{"formula": "hydroxylated (-111) surface of monoclinic HfO2 with 2.3 terminal OH/nm² and 2.3 bridging OH/nm²", "case": "band of the Hf-F stretch of F bonded to Hf and Mo (mixed with the skeletal bend at Mo bonded to five F and two O; Hf-O stretch of OH bonded to two Hf; the lower in wavenumber of 2 such; one mode per cell) at the reacting site before the step O-MoF5* + H2O → O-MoF4(OH)* + HF (earlier: MoF6 binds at O-H and loses F as HF), cell area 1.3 nm²", "xc": "rev-vdW-DF2", "remark": "such values missed their lab check in r2SCAN+rVV10; other bonds also changed, which the equation doesn't show; less sure, as it couples to atoms that were held", "band position (harmonic approximation) [cm⁻¹]": 402}
{"formula": "reaction Rh(acac)(cod)* → Rh(CH3C(O)CHC(CH2)O)(cod)* + H* on Rh(111) precovered with 7.6 O per nm²", "case": "1.57 nm² cell, acac: acetylacetonate, cod: 1,5-cyclooctadiene", "xc": "harmonic transition-state theory on RPBE//rev-vdW-DF2", "remark": "the layer has a lower arrangement that the search missed; the layer rearranges into a higher form than its reference, and a lower one may exist; the search may have missed a lower arrangement of the layer; any barrier to entering the layer is left out; may be too fast, as any rise to the separated fragments isn't counted", "log10 of the reactive sticking coefficient at 300 °C, neglecting site blocking by the layer": -32.2}
{"formula": "product complex of the gas-phase reaction Si(CH3)3(NHSi(CH3)3) + Si(NH2)(OSiH3)3 → Si(CH3)3(NH2) + Si(CH3)3(NHSi(OSiH3)3)", "case": "singlet; second reactant: a molecular model of an amino group on oxide; surface modeled: silicon oxynitride", "xc": "r2SCAN-D4//ωB97X-D3(BJ)", "remark": "not checked against measurements", "298 K enthalpy referenced to the isolated reactants [kJ/mol]": -39.6}
{"formula": "product complex in the MoO(SiHCl2)F3 + HF silylation channel of the gas-phase MoOF4 + SiH2Cl2 reaction", "case": "singlet state", "xc": "ωB97X-D3(BJ)", "H–F distance (bond formed in the reaction) [Å]": 0.95, "H-F Mayer bond order (bond formed by the reaction)": 0.87}
{"formula": "amorphous In-Ga mixed oxide with a molar In-to-Ga ratio of 1:5", "case": "O atom (bonded to 3 Ga; 3.63 Å from the defect) at interstitial H (charge -1; as a hydroxyl; nearest metals Ga at 2.3 Å, Ga at 2.5 Å, Ga at 2.6 Å, Ga at 2.7 Å and Ga at 2.7 Å)", "xc": "r2SCAN", "remark": "not checked against measurements; a learned potential made the glass; metals trap two of the electrons, and in HSE06 such forms are almost never as stable as charge +1; includes a lasting rearrangement of the glass; without the cell's charged background, about 0.2 eV higher per unit of positive charge; with the core hole its sign may differ", "O 1s binding energy shift in the initial-state approximation, relative to the O mean in the pristine film [eV]": 0.58, "initial-state O 1s core-level binding energy shift relative to the same atom in the defect-free structure [eV]": -0.01}
{"formula": "p(2×2)-O on Ru(0001) at a quarter monolayer in hcp hollows", "case": "band of the umbrella of CH3 bonded to O (one mode per cell) at the reacting site after the step MeOH → OMe* + H* (MeOH dissociates at a bond to H), cell area 1.0 nm²", "xc": "r2SCAN+rVV10", "remark": "not checked against measurements; the product may have lower forms", "IR intensity per cell with the field normal to the surface [km/mol]": 0.3}
{"formula": "wurtzite gallium nitride", "sg": "P63mc", "case": "manganese substituting for gallium paired with aluminum substituting for gallium, charge 0, spin 2, about Cs symmetry, nucleus: Al with 4 N at 1.87 to 1.90 Å, part of the defect, 3.2 Å from the atom with the most spin", "xc": "HSE06", "quadrupole coupling constant CQ(²⁷Al) [MHz]": 0.52, "integrated spin magnetization in the atom's Voronoi volume [electrons]": 0.008, "site-projected net spin of s character (PAW sphere) [electrons]": 0.001, "p-orbital spin population in the atom's PAW sphere [electrons]": 0.002, "Nd↑ − Nd↓ in the atom's PAW sphere [electrons]": 0.002}
{"formula": "exchange reaction Hf(C2H5)F3(g) + Zn(C2H5)2(g) → Hf(C2H5)2F2(g) + Zn(C2H5)F(g)", "xc": "ωB97X-D3(BJ)", "entropy change of the reaction at 298 K and 1 bar [J/(mol K)]": -0.6, "ΣZPE(products) − ΣZPE(reactants) [kJ/mol]": -2.2}
{"formula": "amorphous indium gallium zinc oxide with an atomic ratio of In:Ga:Zn = 1:2:1", "case": "Zn atom (bonded to 4 O; 3.85 Å from the defect) at interstitial H (charge -1; as H on metal; nearest metals Ga at 1.5 Å, Ga at 2.6 Å, Ga at 2.8 Å, Ga at 3.4 Å and Zn at 3.4 Å)", "xc": "HSE06 on r2SCAN geometries", "remark": "such values missed their lab check; a learned potential made the glass; usually not the lowest form at this charge; includes a lasting rearrangement of the glass", "⁶⁷Zn C_Q [MHz]": 35.5}
{"formula": "GeSe2 in the amorphous state", "case": "reaction Ge-Se + HCl → Ge-Cl + H-Se of one molecule with one Ge-Se bond, for one representative 2.36 Å Ge–Se bond, attacked Ge coordinated by 4 Se, leaving Se by 2 Ge, Ge–Se–Ge angle 102°", "xc": "transition-state theory on r2SCAN+rVV10", "remark": "not checked against measurements; a learned potential made the glass; no tunnelling or back reaction", "pre-exponential factor including the ZPE term at 25 °C (log10 of the value in s⁻¹)": 13.6, "common logarithm of the rate constant in s⁻¹ at T = 400 °C, given a molecule neighboring the bond": 8.4, "common logarithm of the rate per bond in s⁻¹ at sorption equilibrium with 1 bar of gas at 400 °C": -2.5, "pre-exponential factor including the ZPE term at 400 °C (log10 of the value in s⁻¹)": 13.3, "common logarithm of the rate constant in s⁻¹ at T = 900 °C, given a molecule neighboring the bond": 10.4, "common logarithm of the rate per bond in s⁻¹ at sorption equilibrium with 1 bar of gas at 900 °C": 1.1}
{"formula": "amorphous Ga-Zn oxide (Ga:Zn = 1:1)", "case": "O atom (bonded to 1 Ga and 2 Zn; 3.96 Å from the defect) at an O vacancy holding one H (charge +1; as H on metal; the missing O was bonded to 3 Ga; nearest metals Ga at 1.9 Å, Ga at 2.4 Å, Ga at 2.8 Å, Zn at 2.9 Å and Zn at 3.4 Å)", "xc": "r2SCAN", "remark": "such values missed their lab check; a learned potential made the glass", "¹⁷O C_Q [MHz]": 5.09, "asymmetry parameter η of the electric field gradient tensor": 0.13}
{"formula": "polar orthorhombic (Pca21) ZrO2 with La on 12.5% of the cation sites and compensating vacancies on 3.12% of the O sites", "case": "clamped to the polar phase's (111) plane at 0% biaxial strain, in its own lowest orientation, one quasi-random Zr28La4O62 cell", "xc": "HSE06 on r2SCAN+rVV10 geometries", "remark": "not checked against measurements; the best-oriented polar phase is strongly distorted", "calculated VBM–CBM gap (counting any defect levels) [eV]": 5.16}
{"formula": "In2O3 in the amorphous state", "case": "In atom (bonded to 6 O at 2.12 to 2.31 Å) (the lower in coupling of 2 such), pristine, quenched model 6", "xc": "HSE06 on r2SCAN geometries", "remark": "such values missed their lab check, which had only other elements; a learned potential made the glass", "indium-115 quadrupolar coupling C_Q [MHz]": -165}
{"formula": "hydroxylated hexagonal La2O3(0001), with 10.0 OH per nm²", "case": "etch step HF(g) → F (on 1 La) + H (on 1 OH), with the surface's La-O parted (HF splitting its H-F bond, starting over La and O), 1.20 nm² surface cell", "xc": "rev-vdW-DF2//r2SCAN+rVV10", "remark": "not checked against measurements; other bonds change too; the surface has many forms, and lower ones may exist; the surface is metastable, as it has a lower form", "reaction energy of the same dissociation, from separated reactants to the lowest product found (bonding may differ from the equation) [eV]": -1.71}
{"formula": "hafnium carbide", "sg": "Fm-3m", "case": "under [100] uniaxial tensile stress", "xc": "PBEsol", "remark": "the same calculation in r2SCAN missed its lab check; in r2SCAN an instability sets in before the peak", "theoretical tensile strength, taken at the first true-stress peak [GPa]": 36.1}
{"formula": "cobalt", "sg": "Fm-3m", "case": "sulfur interstitial, ferromagnetic, lowest-energy site, S coordinated by 6 Co, referenced to H2S with H2 released", "xc": "PBEsol on rescaled RPBE geometries", "remark": "not checked against measurements", "E_sol (no ZPE) [eV]": 1.64, "solution energy including RPBE zero-point energy [eV]": 1.59}
{"formula": "amorphous Ga-Zn mixed oxide with a molar Ga-to-Zn ratio of 1:2", "case": "O atom (bonded to 1 Ga and 3 Zn; 3.32 Å from the defect) at interstitial H (charge -1; as a hydroxyl; nearest metals Zn at 2.5 Å, Ga at 2.5 Å, Zn at 2.6 Å, Zn at 2.7 Å and Zn at 3.0 Å)", "xc": "HSE06 on r2SCAN geometries", "remark": "such values missed their lab check; a learned potential made the glass; metals trap two of the electrons, and in HSE06 such forms are almost never as stable as charge +1; includes a lasting rearrangement of the glass", "¹⁷O C_Q [MHz]": -3.04}
{"formula": "Hf single atom + 2 V_Se (adjacent, both top layer) in free-standing 1H-WSe2 monolayer", "xc": "HSE06+rVV10 on r2SCAN+rVV10 geometries", "remark": "not checked against measurements; leaving the opening costs more", "Ea for penetration of the sheet from above, from the landing site [eV]": 4.71, "crossing barrier from the lower face to the upper face, with the landed adatom as initial state [eV]": 0.91}
{"formula": "amorphous InGaZnO4", "case": "one Ne atom, at one cell's lowest site, centred 2.09 Å from the nearest atom of the undisturbed glass, closest contact Ne to O 2.42 Å, at rest", "xc": "r2SCAN+rVV10", "remark": "a learned potential made the glass", "net atomic charge on Ne (Bader) [e]": -0.05, "maximum atomic displacement of the glass [Å]": 0.34, "strain energy stored in the glass [eV]": 0.20}
{"formula": "Mo substituting for Al at the Σ3 (112)[1-10] symmetric tilt grain boundary in L1_2 Al3Sc", "case": "one impurity atom per 1.64 nm²", "xc": "RPBE", "remark": "not checked against measurements; the solute relaxes over 1 Å off that site", "lowest segregation energy, referenced to a substitutional site in bulk Al3Sc (negative values favour segregation) [eV]": -0.57}
{"formula": "an O vacancy with added 2 H near the interface of amorphous HfO2 on amorphous SiO2 (model 2)", "case": "1.0 Å into the amorphous HfO2 from interface 1", "xc": "TASK", "remark": "one site in one model; a metastable level in HSE06; the passivant doesn't stay bonded at the defect; a nearby site is lower; a lower state of another sort isn't counted; the same calculation in HSE06 missed its lab check", "(+4/+3) charge transition level above the a-HfO2 VBM [eV]": 3.76}
{"formula": "AlTa2C", "sg": "P63/mmc", "case": "vacancy-mediated migration of gold, replacing aluminum, with an aluminum-site vacancy as its partner", "xc": "PBEsol on r2SCAN geometries", "remark": "the same calculation in r2SCAN missed its lab check; diffusion in real samples may be far faster", "activation energy for diffusion including the vacancy formation energy relative to bulk aluminum [eV]": 3.76}
{"formula": "HF-mediated Sc–N bond scission in the ScN model cluster ScF2(H2O)-NHSc(OH)2(H2O) in water", "case": "3 additional explicit water molecules, 1 M etchant, pathway in which the metal first binds the incoming group", "xc": "ωB97M-V/C-PCM//B3LYP-D4", "remark": "this method missed its lab check; the change with temperature is unreliable; the metal has fewer neighbors than in many solids, so may react far more easily than its film; the metal may hold too few waters; ωB97M-V's barriers on metals are below measured ones; forms with a further bridge, which can be much lower, were left out", "common logarithm of the transition-state theory (TST) rate per bond per second in 1 molar etchant at 80 °C": 4.1}
{"formula": "amorphous indium gallium zinc oxide with an atomic ratio of In:Ga:Zn = 5:1:6", "case": "H atom (neighbours In at 1.88 Å (which has 4 O), In at 2.01 Å (5 O), In at 2.15 Å (5 O); nearest O at 2.45 and 2.54 Å) at an O vacancy with one H 3.5 Å away (charge 0; as H on metal; the missing O was bonded to 3 In; the metals nearest to the vacant site are In at 2.0 Å, In at 2.3 Å, In at 2.5 Å, In at 2.8 Å and Zn at 3.4 Å)", "xc": "LAK on r2SCAN geometries", "remark": "not checked against measurements; a learned potential made the glass; it may ionize in a larger cell; this form is never the stable one in HSE06", "one-third of the trace of the ¹H hyperfine tensor [MHz]": 17.8, "smallest-magnitude principal value of the ¹H hyperfine tensor [MHz]": 16.6, "¹H A-tensor principal value (middle by absolute value) [MHz]": 16.9, "A_max(¹H) (hyperfine principal value of largest magnitude) [MHz]": 19.7}